DFT results

missing O atom with 2 F atoms added, near the boundary of amorphous HfO₂ on amorphous In₂O₃ (at a depth of 6.5 Å in amorphous In₂O₃ from interface 1) was studied in TASK (remark: one site in one model; shallow levels aren't counted), where its equilibrium charge state for EF = E_VBM of a-In₂O₃ equals 1 e and its thermodynamically stable charge state for EF at the a-In₂O₃ CBM equals 0.00 e.